Li$_5$Pt$_2$H$_9$ [I4/mcm, #140]; r2SCAN; optical dielectric constant: 4.99; ionic dielectric constant: 16.5; RI: 2.23; refractive index anisotropy (Δn): 0.153; sub-bandgap reflectance: 0.146; electronic polarisability: 19.9 Å³ per formula unit
elpasolite Rb$_2$KYF$_6$ [Fm$\bar{3}$m, #225]; r2SCAN (remark: has imaginary modes); optical dielectric constant: 1.98; RI: 1.41; refractive index anisotropy (Δn): 0.000; sub-bandgap reflectance: 0.029; electronic polarisability: 11.9 Å³ per formula unit; highest infrared-active longitudinal optical mode frequency: 494 cm^-1
La$_2$HfN$_2$Se$_2$ [I4/mmm, #139]; HSE06; optical dielectric constant: 7.99; RI: 2.83; refractive index anisotropy (Δn): 0.009; sub-bandgap reflectance: 0.228; electronic polarisability: 23.5 Å³ per formula unit
Bi2VO5 [Ama2]; HSE06; optical dielectric constant: 5.56; RI: 2.36; refractive index anisotropy (Δn): 0.085; sub-bandgap reflectance: 0.163; electronic polarisability: 16.1 Å³ per formula unit
AgSn$_2$TeS$_3$ [R$\bar{3}$m, #166]; HSE06; optical dielectric constant: 8.49; RI: 2.91; refractive index anisotropy (Δn): 0.196; sub-bandgap reflectance: 0.239; electronic polarisability: 30.7 Å³ per formula unit
Rb$_2$CO$_3$ [P2$_1$/c, #14]; HSE06; optical dielectric constant: 2.29; RI: 1.51; refractive index anisotropy (Δn): 0.099; sub-bandgap reflectance: 0.042; electronic polarisability: 7.75 Å³ per formula unit
tetragonal CaWO$_4$; HSE06; optical dielectric constant: 3.45; RI: 1.86; refractive index anisotropy (Δn): 0.011; sub-bandgap reflectance: 0.090; electronic polarisability: 8.37 Å³ per formula unit [experiment: electronic permittivity 3.75 (scheelite, along c), refractive index 1.92 (scheelite, at 589 nm, mean index), size of the birefringence 0.016 (scheelite, single crystal, at 589 nm)]
Ni$_3$TeO$_6$ [R3, #146]; r2SCAN+U and HSE06; optical dielectric constant: 4.34; ionic dielectric constant: 5.11; RI: 2.08; refractive index anisotropy (Δn): 0.001; sub-bandgap reflectance: 0.124; electronic polarisability: 13.1 Å³ per formula unit
CoInGa$_2$O$_6$ [C2/c, #15]; r2SCAN+U and HSE06; optical dielectric constant: 4.42; ionic dielectric constant: 7.91; RI: 2.10; refractive index anisotropy (Δn): 0.243; sub-bandgap reflectance: 0.126; electronic polarisability: 14.7 Å³ per formula unit
Ba$_3$SrN$_2$F$_2$ [Cm, #8]; r2SCAN; optical dielectric constant: 4.85; ionic dielectric constant: 40.6; RI: 2.20; refractive index anisotropy (Δn): 0.229; sub-bandgap reflectance: 0.141; electronic polarisability: 23.5 Å³ per formula unit
NaLa(SO$_4$)$_2$·H$_2$O [P3$_1$21, #152]; HSE06; optical dielectric constant: 2.46; RI: 1.57; refractive index anisotropy (Δn): 0.044; sub-bandgap reflectance: 0.049; electronic polarisability: 14.7 Å³ per formula unit [experiment: refractive index 1.564 (single crystal, at 589 nm, in the basal plane)]
As$_2$S$_5$ [Fdd2, #43]; HSE06; optical dielectric constant: 5.08; RI: 2.25; refractive index anisotropy (Δn): 0.573; sub-bandgap reflectance: 0.149; electronic polarisability: 26.5 Å³ per formula unit [experiment: As2S5 (amorphous): refractive index 2.2 (at 633 nm)]